DFT results

1. Mo(PF$_3$)$_2$* → Mo(PF$_3$)* + PF$_3$* on Si-terminated Mo$_3$Si(110): harmonic transition-state theory on rev-vdW-DF2 (remark: this method missed its lab check on barriers) log10 of the forward rate constant in s⁻¹ (200 °C) 2.0, log10 of the forward rate constant in s⁻¹ (300 °C) 4.1, log10 of the forward rate constant in s⁻¹ (400 °C) 5.6, log10 of the backward rate constant in s⁻¹ (300 °C, per site at unit coverages) 4.3
2. F atom transfer from adsorbed Al(CH$_3$)$_2$ClF to the Al-terminated Al$_3$Ta(110) surface, leaving Al(CH$_3$)$_2$Cl*: harmonic transition-state theory on RPBE//rev-vdW-DF2 (remark: the barrier may be too low, as DFT didn't follow the whole path) log10 of the forward rate constant in s⁻¹ (200 °C) -0.2, log10 of the forward rate constant in s⁻¹ (300 °C) 2.0, log10 of the forward rate constant in s⁻¹ (400 °C) 3.6, log10 of the backward rate constant in s⁻¹ (300 °C, per site at unit coverages) 7.1